HISS predicts that CuLiNaPS4 in I-4 has a computed minimum vertical band gap of 3.844 eV.

sX-LDA predicts that HfPtSe6Zr in P3m1 (ε_biax = +0.5% in the (0001) plane) (remark: doubtful: the gap is so narrow that the bands may be crossed or inverted) has a computed minimum vertical band gap of 1.031 eV.